Calculated properties

Task: estimate the r²SCAN+rVV10 result for tetragonal AlBa2 (space group No. 139).
Answer: average Bader volume per Ba atom 41.2 Å^3 and average Bader volume per Al atom 51.7 Å^3

Task: estimate the HSE06 result for monoclinic Cl6CoIn (space group No. 5).
Answer: calculated smallest direct gap 3.63 eV and calculated SOC-corrected band gap 3.44 eV

Task: estimate the r2SCAN result for monoclinic AcClO6P2 (space group No. 15).
Answer: cell volume per atom 14.8 A^3/atom

Q: What does r2SCAN give for cubic CoHfNiSn (space group No. 216)?
A: The ħω_p (intraband, unscreened) is 1.91 eV, the lowest plasmon frequency is 17.70 eV, the solar absorptance at zero transmittance is 49 %, the T_lum (film thickness 10 nm) is 29 % and the mean imaginary dielectric constant ε₂ due to interband transitions at wavelengths of 800 to 2500 nm is 37.

Task: estimate the r²SCAN+U result for double perovskite CoNbO6Sr2 (space group No. 225).
Answer: net spin moment 0.00 μB/atom

Q: What does r2SCAN give for orthorhombic Ca2Ge3Ir (space group No. 69)?
A: The E_f is -0.63 eV per atom.

Q: What does r2SCAN give for NiCuAuZn (space group Pmmm)?
A: The average partial charge on nickel by Bader partitioning is 0.04 e, the average partial charge on copper by Bader partitioning is 0.16 e, the average partial charge on gold by Bader partitioning is -0.67 e and the average partial charge on zinc by Bader partitioning is 0.47 e.

Task: estimate the r²SCAN+U result for inverse spinel Al2NiO4 (space group No. 74).
Answer: 44 component of the elastic stiffness tensor in Voigt notation 64.4 GPa, 55 component of the elastic stiffness tensor in Voigt notation 133 GPa and 66 component of the elastic stiffness tensor in Voigt notation 58.3 GPa